First-principles data

1. Y<sub>2</sub>RhPt<sub>5</sub> (I4<sub>1</sub>22): PBE magnetic moment per atom 0.00 μB/atom
2. CrBeB (P-62m): PBE magnetic moment per atom 0.00 μB/atom
3. Li<sub>4</sub>Fe<sub>3</sub>VO<sub>8</sub> (R-3m): r2SCAN+U magnetic moment per atom 0.81 μB/atom
4. RbF·H<sub>2</sub>O (Cmce): r2SCAN+rVV10 magnetic moment per atom 0.00 μB/atom